Relaxed structures from a DFT study of the aqueous cleavage of the Si-N bond of Si(NH2)2(OH)-NHSiH3 (a cluster model of silicon nitride) by water; 6 further explicit waters

They can include metastable forms and fragments. Learned potentials proposed many of the starting structures.

The reactants' complex (23 H, 3 N, 8 O and 2 Si atoms, singlet), relaxed in B3LYP-D4 in a continuum of water:
36
pbc="F F F"
N -1.736 0.257 0.195
Si -0.453 0.628 -1.086
N -1.068 -0.269 -2.426
O 0.934 0.117 -0.524
N -0.531 2.328 -1.308
Si 0.366 3.605 -0.554
O -0.873 1.614 2.586
O 0.922 -2.639 1.922
O -1.654 -2.494 1.058
O 1.541 -2.501 -0.787
O 3.265 1.156 -1.329
O -1.134 -3.034 -1.644
O 1.363 0.124 2.069
H -1.546 0.795 1.069
H -1.763 -0.747 0.474
H -2.009 -0.033 -2.748
H -0.457 -0.312 -3.244
H 2.391 0.783 -1.028
H -1.236 2.64 -1.981
H -0.55 4.624 0.025
H 1.196 3.026 0.526
H 1.254 4.31 -1.516
H -0.016 1.121 2.539
H -1.308 1.289 3.389
H 1.121 -1.7 2.139
H 1.231 -2.716 0.987
H -2.295 -2.869 1.68
H -0.761 -2.588 1.484
H 1.359 -1.524 -0.726
H -1.424 -2.967 -0.708
H 3.511 1.788 -0.637
H -2.684 0.511 -0.107
H -1.163 -2.096 -1.961
H 0.704 -2.854 -1.157
H 2.245 0.473 2.261
H 1.261 0.158 1.068

The products' complex (23 H, 3 N, 8 O and 2 Si atoms, singlet), relaxed in B3LYP-D4 in a continuum of water:
36
pbc="F F F"
N 2.302 0.272 -1.873
Si 1.148 1.42 -0.703
N 0.188 2.652 0.547
O 2.047 2.781 -1.118
N -0.134 -2.158 0.699
Si 1.455 -2.828 0.912
O -2.132 0.496 2.213
O -2.545 0.98 -0.389
O 1.731 0.517 0.569
O -3.357 -1.372 -1.772
O -0.185 1.031 -1.496
O 0.471 0.535 3.001
O -0.659 -1.509 -2.033
H 2.249 0.537 -2.86
H 3.293 0.263 -1.613
H -0.268 3.401 0.02
H 0.804 3.105 1.229
H -0.481 -1.887 -1.137
H -0.237 -1.168 0.924
H 2.321 -2.468 -0.236
H 2.143 -2.398 2.159
H 1.29 -4.303 0.947
H -2.307 0.666 1.243
H -3.766 -1.197 -2.632
H -1.625 1.033 -0.814
H -0.549 2.179 1.077
H 1.979 -0.698 -1.818
H -2.672 1.146 2.687
H -0.901 -2.673 1.133
H -2.385 -1.474 -1.96
H 2.733 2.684 -1.792
H -0.45 -0.532 -1.893
H -0.486 0.501 2.743
H 0.653 -0.324 3.409
H 1.295 0.581 1.451
H -2.964 0.209 -0.827

An intermediate (23 H, 3 N, 8 O and 2 Si atoms, singlet), relaxed in B3LYP-D4 in a continuum of water:
36
pbc="F F F"
N 0.367 2.273 -1.834
Si -0.165 1.436 -0.043
N 1.546 1.483 0.36
O -0.747 0.196 -1.034
N -1.209 2.795 0.25
Si -2.048 3.113 1.723
O 0.096 -3.91 -1.632
O 1.062 -1.446 -2.291
O 1.094 -1.558 1.982
O -0.672 -3.44 0.988
O 2.792 -0.911 -0.197
O -2.375 -1.393 0.529
O -0.542 0.64 1.471
H -0.444 2.376 -2.45
H 0.798 3.199 -1.754
H 1.734 1.464 1.362
H 2.113 2.221 -0.054
H -1.327 -0.445 -0.562
H -1.302 3.52 -0.459
H -2.769 4.403 1.539
H -1.156 3.268 2.903
H -3.062 2.083 2.071
H 0.825 -4.54 -1.738
H 0.471 -3.032 -1.909
H 0.374 -0.841 -1.921
H 1.806 -1.335 -1.658
H 1.796 -1.47 1.303
H 0.015 -2.831 1.357
H -0.358 -3.657 0.077
H 2.403 0.006 -0.046
H 3.754 -0.799 -0.188
H 1.033 1.679 -2.337
H -1.847 -2.221 0.696
H -3.238 -1.682 0.199
H 0.537 -0.753 1.848
H -1.357 0.11 1.447

An intermediate (23 H, 3 N, 8 O and 2 Si atoms, singlet), relaxed in B3LYP-D4 in a continuum of water:
36
pbc="F F F"
N 0.633 1.83 -2.253
Si -0.103 0.949 -0.61
N 1.125 1.751 0.363
O 0.157 -0.51 -1.217
N -1.64 1.744 -0.807
Si -2.661 2.479 0.372
O -2.848 -1.418 0.917
O 2.502 -1.697 -0.98
O 0.992 -1.287 2.352
O 3.134 0.039 1.169
O -1.195 -2.616 -0.797
O 1.044 -3.469 0.612
O -0.786 0.265 1.136
H 0.116 1.526 -3.083
H 0.611 2.855 -2.247
H 1.583 2.56 -0.055
H 0.825 2.018 1.3
H -0.67 -1.744 -1.003
H -1.883 1.996 -1.765
H -3.523 3.466 -0.328
H -1.88 3.189 1.419
H -3.559 1.525 1.077
H -2.388 -1.959 0.221
H -3.615 -1.023 0.476
H 1.627 -1.212 -1.106
H 2.949 -1.169 -0.289
H 1.839 -0.861 2.092
H 0.971 -2.116 1.814
H 3.857 0.541 1.573
H 0.189 -3.331 0.143
H -1.444 -2.998 -1.651
H 1.606 1.55 -2.411
H 1.678 -2.967 0.046
H 2.465 0.717 0.845
H -0.112 -0.304 1.623
H -1.596 -0.317 1.053

An intermediate (23 H, 3 N, 8 O and 2 Si atoms, singlet), relaxed in B3LYP-D4 in a continuum of water:
36
pbc="F F F"
N 0.373 2.097 -2.09
Si -0.219 1.078 -0.492
N 1.101 1.77 0.424
O 0.059 -0.288 -1.375
N -1.782 1.824 -0.527
Si -2.831 2.229 0.787
O -2.513 -1.685 0.756
O 2.703 -0.757 -2.052
O 1.19 -1.236 2.168
O 3.201 -0.038 0.65
O -0.736 -2.639 -0.775
O 0.804 -3.663 1.02
O -0.715 0.141 1.067
H -0.204 1.875 -2.907
H 0.341 3.115 -1.972
H 1.513 2.636 0.077
H 0.936 1.879 1.424
H -0.27 -1.228 -1.102
H -2.046 2.275 -1.403
H -3.796 3.24 0.284
H -2.088 2.81 1.935
H -3.609 1.075 1.307
H -1.899 -2.16 0.073
H -3.284 -1.376 0.257
H 1.74 -0.611 -1.9
H 3.084 -0.565 -1.172
H 2.01 -0.904 1.737
H 1.068 -2.156 1.808
H 3.976 0.393 1.038
H 0.18 -3.332 0.281
H -0.962 -3.16 -1.558
H 1.334 1.855 -2.351
H 0.273 -4.27 1.556
H 2.512 0.682 0.539
H 0.037 -0.381 1.523
H -1.482 -0.525 0.965

An intermediate (23 H, 3 N, 8 O and 2 Si atoms, singlet), relaxed in B3LYP-D4 in a continuum of water:
36
pbc="F F F"
N 0.834 -0.797 -1.897
Si 0.34 0.542 -0.911
N -0.479 1.381 -2.513
O 1.325 1.882 -0.672
N 1.212 -0.24 0.667
Si 3.007 -0.163 0.801
O 0.012 0.938 3.234
O -3.226 -0.641 -1.528
O -1.146 0.551 -0.215
O -0.425 -2.712 1.076
O 0.941 3.165 1.858
O -1.304 -2.716 -1.657
O -1.659 -0.542 1.976
H -2.527 -0.138 -1.039
H 0.914 -0.678 -2.905
H -0.976 2.243 -2.266
H -1.179 0.765 -2.938
H -0.982 -1.973 1.461
H 0.832 0.242 1.501
H 3.59 -0.334 -0.544
H 3.364 1.137 1.395
H 3.433 -1.272 1.685
H -0.717 0.339 2.837
H -1.362 0.1 0.721
H -2.095 -2.134 -1.624
H 0.185 1.625 -3.256
H 1.57 -1.426 -1.584
H -2.603 -0.492 2.179
H 0.86 -1.212 0.771
H 0.463 0.413 3.91
H 1.107 2.787 0.972
H 0.634 2.394 2.386
H -0.566 -2.075 -1.81
H -0.76 -2.812 0.159
H 1.337 2.588 -1.333
H -3.954 -0.736 -0.896

An intermediate (23 H, 3 N, 8 O and 2 Si atoms, singlet), relaxed in B3LYP-D4 in a continuum of water:
36
pbc="F F F"
N 1.227 1.897 -1.229
Si 0.365 0.404 -1.16
N -0.526 0.891 -2.895
O 1.022 -0.975 -1.886
N 1.451 -0.116 0.452
Si 3.241 -0.064 0.388
O -0.394 -1.162 3.576
O -3.442 0.023 -1.481
O -1.042 0.21 -0.398
O -1.382 -1.849 1.13
O -1.736 2.101 1.284
O 0.47 1.372 2.803
O 0.409 -3.347 -0.449
H -2.515 0.085 -1.1
H 0.988 2.626 -1.895
H -1.112 1.723 -2.774
H -1.158 0.15 -3.212
H -0.255 -2.937 0.147
H 1.121 0.463 1.252
H 3.711 -0.506 -0.937
H 3.644 1.331 0.661
H 3.772 -0.96 1.442
H -1.117 -1.17 4.22
H -1.281 -1.028 0.533
H -0.316 1.732 2.329
H 0.113 1.091 -3.672
H 1.661 2.306 -0.406
H 0.676 -2.601 -1.027
H 1.144 -1.066 0.689
H -0.809 -1.441 2.719
H -1.481 1.403 0.6
H -1.66 2.949 0.822
H 0.155 0.513 3.17
H -2.318 -2.096 1.086
H 0.829 -1.136 -2.82
H -3.456 -0.817 -1.961
